r²SCAN+rVV10 predicts that AuLaSSe₂Sr (Cmcm, No. 63) has an abs(CQ) for S of 12.8 MHz and a frequency of the uppermost S NQR line of 7.30 MHz.
r2SCAN gives F₆NaV (C2/m, No. 12) an abs(CQ) for V of 0.086 MHz and a frequency of the uppermost V NQR line of 0.018 MHz.
r2SCAN predicts that CGaMnMo (P6₃mc, No. 186) has an abs(CQ) for Mn of 3.85 MHz, a frequency of the uppermost Mn NQR line of 1.15 MHz, a Ga-site Vzz of -11.3 ×10²¹ V/m², an EFG asymmetry parameter η at the Ga site of 0.00, an abs(CQ) for Ga of 46.6 MHz and a frequency of the uppermost Ga NQR line of 23.3 MHz.
r2SCAN gives Ag₆InZn₆ (P6/mmm, No. 191) an abs(CQ) for In of 248 MHz and a frequency of the uppermost In NQR line of 41.4 MHz.
r²SCAN+rVV10 predicts that GeHfSe₃ (Pnma, No. 62) has an abs(CQ) for Ge of 23.0 MHz and a frequency of the uppermost Ge NQR line of 3.79 MHz.
r2SCAN gives PtZnZr (Pnma, No. 62) an abs(CQ) for Zn of 9.72 MHz and a frequency of the uppermost Zn NQR line of 2.67 MHz.
r2SCAN predicts that CoY₆Zn (I4/mmm, No. 139) has an abs(CQ) for Zn of 2.76 MHz and a frequency of the uppermost Zn NQR line of 0.768 MHz.
r²SCAN+rVV10 predicts that KRbS (Pnma, No. 62) has an abs(CQ) for K of 1.64 MHz, a frequency of the uppermost K NQR line of 0.884 MHz, a S-site Vzz of 0.49 ×10²¹ V/m², an EFG asymmetry parameter η at the S site of 0.05, an abs(CQ) for S of 0.820 MHz and a frequency of the uppermost S NQR line of 0.410 MHz.
r²SCAN+rVV10 gives C₁₁H₁₄BCoF₄ (Cc, No. 9) an abs(CQ) for B of 0.049 MHz and a frequency of the uppermost B NQR line of 0.026 MHz.
r2SCAN gives F₇K₂Mg₂Rb (I4/mmm, No. 139) an abs(CQ) for K of 1.25 MHz, a frequency of the uppermost K NQR line of 0.625 MHz, a Mg-site Vzz of -0.115 ×10²¹ V/m², an EFG asymmetry parameter η at the Mg site of 0.00, an abs(CQ) for Mg of 0.552 MHz and a frequency of the uppermost Mg NQR line of 0.166 MHz.
r2SCAN predicts that NaO₃RbRu (C2/c, No. 15) has an abs(CQ) for Na of 1.37 MHz, a frequency of the uppermost Na NQR line of 0.768 MHz, a Ru-site Vzz of -29.9 ×10²¹ V/m², an EFG asymmetry parameter η at the Ru site of 0.16, an abs(CQ) for Ru of 332 MHz and a frequency of the uppermost Ru NQR line of 99.2 MHz.
r2SCAN gives PdSbTb (P6₃/mmc, No. 194) an abs(CQ) for Sb of 94.3 MHz and a frequency of the uppermost Sb NQR line of 28.3 MHz.